DFT results

[HSE03] lead hexafluorozirconate (PbZrF₆), thin film exposing the (110) face, ca. 9 Å thick, outermost fluorine exchanged for hydrogen: ionization potential (IP) = 6.62 eV
[r2SCAN meta-GGA] V₂SiO₅ (I4₁/amd, No. 141), Cd_V, substitution level 1/8: energy of substitution = 3.14 eV
[HSE06 hybrid DFT] PtNb₁₃B₁₄ (C2, No. 5): mean density of states in a window of roughly ±0.4 eV centred on EF = 0.246 states/eV per atom
[TASK] Ag2CdI4 (I-42m), (101) surface, 5.7 Å film: ionization potential (IP) = 6.32 eV
[PBEsol+DMFT] CoNiW2P4 (P-3m1), neutral W vacancy, 32-atom cell: largest screened d-shell local moment in the paramagnetic phase = 0.076 μ_B, largest instantaneous d-electron local moment = 1.318 μ_B
[r2SCAN meta-GGA] ordered Co₃Si₀.₅Ge₁.₅ (Cm, No. 8): ΔEf = -0.02 eV atom⁻¹
[DFT (PBEsol)] caesium tribromide (CsBr₃) (R3̄m, No. 166), (112̄0) facet, 6.4 Å thick film: calculated bandgap energy = 2.08 eV
[HSE06 hybrid DFT] CuZrLa(001) slab (Cmcm, No. 63), 9.9 Å thick film: work function φ = 3.36 eV